First-principles data

ZnTi (1 0 1) surface (space group P4/mmm), 9.0 Å slab
functional: r2SCAN+rVV10
workfunction: 4.5 eV

Al3Ga3N4P2 (space group P3m1), C replacing N (C_N) (site 3 of 4), substitution level 1/12
functional: HSE
average DOS within approximately ±0.4 eV of the Fermi level: 0.049 states/eV per atom

Al7Cu (space group P1)
functional: TM
average DOS within approximately ±0.4 eV of the Fermi level: 0.356 states/eV per atom

Fe2SrBa3O9 (space group P-3m1), neutral Fe-site vacancy (V_Fe), simulation box of 45 atoms
functional: GGA-PBEsol
remark: not the ground state
total magnetization of the cell: 20 μB
maximum atom-resolved spin moment: 2.189 μB

MoNa2F6 (space group P-31m), neutral interstitial Na (Na_i), simulation box of 27 atoms
functional: r2SCAN+D3(BJ)-ATM
calculated maximum bandgap in the neighbourhood of the Fermi energy: 4.040 eV
calculated HOMO-LUMO gap: 0.000 eV

Ba3Al2Ge4 (space group C2/m), (010) surface, 6.5 Å film
functional: GGA-PBEsol
calculated energy gap: 0.0 eV

Zr3GeO8 (space group I-42m), Rh replacing Zr (Rh_Zr) (8-fold site), substitution level 1/6
functional: MACE-MPA-0 (machine-learned potential)
energy of substitution: 10.4 eV

InSn3Ge11C3 (space group P1), middle dopant–dopant configuration
functional: HSE03
remark: doubtful: it includes the strain energy of another functional's geometry
energy change ΔE on forming the pair from isolated defects: -1.010 eV

HfMgAs2 (11-20) surface (space group R3m), 9.5 Å slab
functional: DFT-LDA
remark: doubtful: it includes the strain energy of another functional's geometry
surface energy per unit area: 1.2 J/m2

NiNb2 (space group I4/mcm), Mo replacing Nb (Mo_Nb), substitution level 1/16
functional: r2SCAN+rVV10
average DOS within approximately ±0.4 eV of the Fermi level: 0.982 states/eV per atom

AlZnAu2La (space group I-4m2)
functional: PET-OMAD-S (machine-learned potential)
wavenumber of the lowest-lying optical phonon at the Brillouin zone centre (negative if imaginary): 58.60 cm^-1

Y3Sc7 (space group C2/m)
functional: PET-MAD-S 1.6 (machine-learned potential)
bulk modulus K: 45 GPa

FeTa (space group Pm-3m), neutral Ta-site vacancy (V_Ta), simulation box of 32 atoms
functional: r²SCAN
average outward movement of the atoms coordinating the defect site: 0.084 Å
max. displacement of host atoms: 0.109 Å

PdHf2Ge2 (space group P4/mbm), Al replacing Ge (Al_Ge), substitution level 1/12
functional: r2SCAN+D3(BJ)
average DOS within approximately ±0.4 eV of the Fermi level: 0.363 states/eV per atom

Sc4Ir2Au (space group R-3m), Mg substituting for Sc (11-fold site), 1 in 16
functional: GGA-PBEsol
average DOS within approximately ±0.4 eV of the Fermi level: 0.564 states/eV per atom

V2SnPt2Se10 (space group Cm)
functional: rVV10
volume: 23 Å³ per atom

Li2Rb3I5 (0 1 0) surface (space group Immm), 9.1 Å slab
functional: HSE
conduction band minimum below the vacuum level: 1.8 eV

SnSi2Ge3 (space group Pmm2), Al substituting for Sn (site 2 of 2), 1 in 8
functional: GGA-PBEsol
calculated HOMO-LUMO gap: 0.000 eV

ZnCuIrSr (11-20) surface (space group R3m), 10.7 Å slab
functional: mBEEF
remark: doubtful: it includes the strain energy of another functional's geometry
surface energy per unit area: 1.1 J/m2

AlTi2C MAX phase, Pb replacing Ti (Pb_Ti), substitution level 1/16
functional: HSE
average DOS within approximately ±0.4 eV of the Fermi level: 0.273 states/eV per atom

Y2IrPt3Al4 (space group P-4m2), Ga substituting for Al (site 1 of 3), 1 in 16
functional: r²SCAN
lattice constant a: 4.184 Å
c: 10.34 Å
doped-site bond distance d_avg, averaged over the 4 nearest neighbours: 2.535 Å
relative change in volume per atom: -0.002 %

Ba4Rh2AuZn (space group P-6m2), (11-20) surface, 9.0 Å film
functional: HSE
calculated energy gap: 0.0 eV

CuBaAs (0 0 1) surface (space group P213), 13.2 Å slab
functional: GGA-PBEsol
surface energy per unit area: 0.7 J/m2

WV (0 0 1) surface (space group Fd-3m), 12.2 Å slab
functional: GGA-PBEsol
surface energy per unit area: 3.8 J/m2

Al3Co2Si (space group Fd-3m), neutral C in an interstitial position (C_i), 24 atoms per supercell, pure elements as reference
functional: HSE
remark: doubtful: it includes the strain energy of another functional's geometry
E_f: 3.0 eV

Fr2AsOF5 (space group I4mm), neutral Fr vacancy, 36-atom cell, from the pure elements
functional: optB88-vdW
remark: doubtful: it includes the strain energy of another functional's geometry
E_f: 5.6 eV

Sc3Ir2Co (space group P-3m1), (10-10) surface, 3.9 Å film
functional: GGA-PBEsol
workfunction: 2.6 eV

B2 RuAl (space group Pm-3m), Ti substituting for Ru, 1 in 16
functional: BEEF-vdW
average DOS within approximately ±0.4 eV of the Fermi level: 0.664 states/eV per atom

AlNiPdHf (space group P-3m1)
functional: r2SCAN+rVV10
volume: 15 Å³ per atom

Al4GaAs2Sb3 (space group Cm)
functional: mTASK
median optical transition energy: 5.270 eV

Zr5Te4 (space group I4/m), Ca replacing Zr (Ca_Zr) (12-fold site), substitution level 1/15
functional: HSE
average DOS within approximately ±0.4 eV of the Fermi level: 0.545 states/eV per atom

Ni3Sc2Si (space group P63/mmc)
functional: PET-OMat-S (machine-learned potential)
wavenumber of the lowest-lying optical phonon at the Brillouin zone centre (negative if imaginary): 107.7 cm^-1